- BaSrTi2O6 (Pm): MACE-MPA-0 (machine-learned potential) ΔE$_f$ -3.26 eV per atom
- rhombohedral RbLuSbI (R3m), under an applied pressure of 4 GPa: revPBE harmonic average of the effective mass of holes over crystal directions 0.635 m₀
- orthorhombic TiTa$_2$Si$_6$ (C222): PBE average volume per atom 14.5 Å³ per atom
- tetragonal ReMoO$_6$ (P4/mbm): PET-OMat-S (machine-learned potential) average volume per atom 13.7 Å³ per atom
- PtPdSi (Amm2): PBEsol electronic density of states near the Fermi level (within about 0.2 eV) 0.214 states/eV per atom
- Cd3Ga2SnO8 (Cm), +2% biaxial strain in the (100) plane: PBE unit-cell edge length a 18.04 Å, cell length b 3.468 Å, unit-cell parameter c 6.166 Å, D$_{calc}$ 6.278 g/cm³, nearest-neighbor distance averaged over all atoms 2.055 Å, d$_{min}$(Cd–first shell) 2.173 Å
- ReMo3S6Se2 (#156), ε_biax = +4.5% in the (0001) plane: PBE+D3(BJ) ε$_⊥$ (normal to the (0001) plane) -2.323 %
- hexagonal Ba$_3$ReH$_7$ (P6$_3$/mmc), keeping the Sr$_3$ReH$_7$ lattice: PBE0@PBE calculated lowest direct bandgap 2.188 eV